Calculated properties

Ni$_2$Si(111) surface [No. 225], film 9.1 angstroms in thickness by vdW-DF3-opt1 → N(E) within ~0.2 eV of E$_F$ 0.522 states/eV per atom
In$_2$Ag$_4$Au$_5$(010) surface [No. 55], film 9.3 angstroms in thickness by PBEsol (remark: doubtful) → N(E) within ~0.2 eV of E$_F$ 0.279 states/eV per atom